FeBiO₄ (space group Cmmm, #65)
functional: HSE
remark: doubtful
calculated bandgap energy: 1.07 eV

YRh3P (space group I4mm), (100) surface, 5.9 Å film
functional: HSE
calculated bandgap energy: 0.00 eV

MoIr₈, (100)-oriented film, around 8 Å thick, {110} surface in the parent cubic setting, substitutional Pt on the outermost Ir sites
functional: HSE
calculated bandgap energy: 0.00 eV

ordered Hf₀.₅Ti₀.₅Te₂ (space group P2/m, #10), two-dimensional (2D) nanosheet, 3L
functional: HSE06+D3(BJ)
calculated bandgap energy: 0.00 eV

BaRu2Ge2 (space group Fddd), (010) surface, 15.7 Å film
functional: HSE
calculated bandgap energy: 0.00 eV

MnNiSn (space group F4̄3m, #216), (110) surface plane, 10.2 Å thin film
functional: MS-B86bl
calculated bandgap energy: 0.00 eV

SrCaAg (space group I4mm, #107), (100) surface plane, 9.5 Å thin film
functional: HSE
calculated bandgap energy: 0.00 eV

SrCaAu₄Al₂ (space group C2/m, #12)
functional: DFT-LDA
calculated bandgap energy: 0.00 eV

MgCd₄Se₂Te₃ (space group Cm, #8)
functional: PBEsol+D3(BJ)
calculated bandgap energy: 0.76 eV

ordered SnS₀.₅Se₁.₅ (space group Cm, #8), two-dimensional (2D) nanosheet, 2L
functional: HISS
calculated bandgap energy: 1.69 eV

Sr2Bi3 (space group Immm)
functional: HSE
calculated bandgap energy: 0.00 eV

CoSn₈ (space group P6̄2m, #189)
functional: HSE
calculated bandgap energy: 0.00 eV